Simulation summary

Crystal & System & Functional & r(In-O), bond formed, in the product geometry [Å] \\
\hline
hydroxylated monoclinic HfO$_{2}$(-111) with 2.3 terminal OH, 2.3 bridging OH and 2.3 H$_{2}$O per nm² & reaction O-H* + InMe3 → O-InMe2* + CH4 (first ligand exchange), 1.31 nm² cell & r2SCAN+rVV10 & 2.14 \\